DFT results

Q: What does PBE0 give for Na on Ca's site next to O on F's site in CaF2 (Fm-3m) (remark: the host may rearrange around Na_Ca–O_F(+1); the host may rearrange around Na_Ca–O_F(0))?
A: The donor level (1+/0) above E$_{v}$ is 2.17 eV.

Task: estimate the r2SCAN+rVV10 with HSE06 band edges result for a Na vacancy defect in NaRbS (P4/nmm, #129) (remark: further charges may be stable).
Answer: acceptor level (0/1-) above E$_{v}$ 0.99 eV and acceptor level (0/1-) below E$_{c}$ 2.48 eV

Q: What does r2SCAN with HSE06 band edges give for Zn on the Si site in chalcopyrite-type P$_{2}$SiZn?
A: The acceptor level (0/1-) above E$_{v}$ is 0.20 eV, the acceptor level (0/1-) below E$_{c}$ is 1.79 eV, the double acceptor level (1-/2-) above E$_{v}$ is 0.62 eV and the double acceptor level (1-/2-) below E$_{c}$ is 1.37 eV.

Task: estimate the DFT-HSE06 result for a complex of a Si vacancy defect and a S substitutional on C in 4H-CSi (remark: S_C–v_Si can rearrange into a lower defect).
Answer: donor level (1+/0) above E$_{v}$ 1.34 eV, donor level (1+/0) below E$_{c}$ 1.80 eV, acceptor level (0/1-) above E$_{v}$ 1.81 eV, acceptor level (0/1-) below E$_{c}$ 1.33 eV, double acceptor level (1-/2-) above E$_{v}$ 2.26 eV and double acceptor level (1-/2-) below E$_{c}$ 0.88 eV

Task: estimate the r2SCAN+rVV10 with HSE06 band edges result for a N substitutional on Te in PbSnTe$_{2}$ (R3m, #160) (position 3a, x/a = 0, y/b = 0, z/c = 0.77).
Answer: acceptor level (0/1-) above E$_{v}$ 0.01 eV and acceptor level (0/1-) below E$_{c}$ 0.52 eV

Task: estimate the DFT-HSE06 result for Mg on Y's site in YSc3O6 (P21/m).
Answer: transition level (1+/1-) above E$_{v}$ 0.72 eV and transition level (1+/1-) below E$_{c}$ 3.55 eV

Task: estimate the r2SCAN with HSE06 band edges result for a Na substitutional on Sr in rock-salt OSr (Fm$\bar{3}$m, #225) (remark: further charges may be stable).
Answer: acceptor level (0/1-) above E$_{v}$ 0.82 eV and acceptor level (0/1-) below E$_{c}$ 3.97 eV

Task: estimate the DFT-HSE06 result for a N substitutional on O in BaO$_{4}$Sr$_{3}$ (Cmmm, #65) (atomic position 4i: 0, 0.26, 0).
Answer: donor level (1+/0) above E$_{v}$ 0.86 eV, donor level (1+/0) below E$_{c}$ 3.31 eV, acceptor level (0/1-) above E$_{v}$ 2.36 eV and acceptor level (0/1-) below E$_{c}$ 1.81 eV

Q: What does DD-RSH-CAM give for a Br substitutional on Se in Mo$_{2}$RuSe$_{4}$ (P$\bar{1}$, #2) (atomic position 2i: 0.28, 0.79, 0.78)?
A: The donor level (1+/0) above E$_{v}$ is 0.87 eV and the donor level (1+/0) below E$_{c}$ is 0.03 eV.

Q: What does r2SCAN with HSE06 band edges give for a Sn substitutional on In in CuInS$_{3}$Sr (P2$_{1}$/m, #11)?
A: The donor level (1+/0) above E$_{v}$ is 0.86 eV, the donor level (1+/0) below E$_{c}$ is 0.81 eV, the acceptor level (0/1-) above E$_{v}$ is 0.87 eV and the acceptor level (0/1-) below E$_{c}$ is 0.79 eV.

Q: What does DFT-r2SCAN give for a complex of a Li substitutional on Ga and a Be substitutional on Ga in GaN (remark: the host may rearrange around Be_Ga–Li_Ga(0))?
A: The transition level (0/2-) above E$_{v}$ is 0.39 eV.

Task: estimate the r2SCAN with HSE06 band edges result for Nb on the Mg site in Mg$_{2}$N$_{3}$Nb (C2/c, #15) (remark: further charges may be stable).
Answer: triple donor level (3+/2+) above E$_{v}$ 1.47 eV and triple donor level (3+/2+) below E$_{c}$ 0.83 eV

Q: What does r2SCAN with HSE06 band edges give for Si on the Be site in chalcopyrite BeN$_{2}$Si (I$\bar{4}$2d, #122) (remark: further charges may be stable)?
A: The transition level (2+/0) above E$_{v}$ is 4.55 eV and the transition level (2+/0) below E$_{c}$ is 0.32 eV.

Q: What does r2SCAN with HSE06 band edges give for a native Se interstitial in chalcopyrite AlCuSe$_{2}$?
A: The transition level (0/2-) above E$_{v}$ is 2.04 eV and the transition level (0/2-) below E$_{c}$ is 0.24 eV.

Q: What does PBE0 give for a complex of the H interstitial and a Ti substitutional on Si in beta-N$_{4}$Si$_{3}$ (P6$_{3}$/m, #176)?
A: The donor level (1+/0) above E$_{v}$ is 3.14 eV, the acceptor level (0/1-) above E$_{v}$ is 3.39 eV and the double acceptor level (1-/2-) above E$_{v}$ is 4.96 eV.

Task: estimate the DFT-HSE06 result for Ce on Ga's site in beta-Ga2O3 (C2/m) (site 4i at 0.34 0 0.19) (remark: further charges may be stable).
Answer: donor level (1+/0) above E$_{v}$ 3.23 eV and donor level (1+/0) below E$_{c}$ 0.98 eV